Simulation summary

perovskite-type CdVO3, u: 8.0, double counting: following, kelvin: 600 by r2SCAN+DMFT at 600 K with U = 8 eV → DMFT magnetic-ion character of the band-edge states (lesser of the two edge values, 0 if there is no gap or a broad band defines it) 0.00 %
Ge2Ru3O10 [Cmmm], double counting: fixed, kelvin: 600 by r2SCAN+DMFT at 600 K with a fixed double counting → DMFT magnetic-ion character of the band-edge states (lesser of the two edge values, 0 if there is no gap or a broad band defines it) 0.00 %